Calculated properties

1. NiSi (space group Pnma), added Si atom, having taken the site of one Ni, which it pushed off: RPBE + dilute-defect thermodynamics (remark: not checked against measurements) effective defect formation energy in the stoichiometric compound at low temperature 2.71 eV
2. CuAl (space group C2/m), added Al atom, having taken the site of one Cu, which it pushed off, cell with β = 125°: RPBE + dilute-defect thermodynamics (remark: not checked against measurements) effective defect formation energy in the stoichiometric compound at low temperature 0.81 eV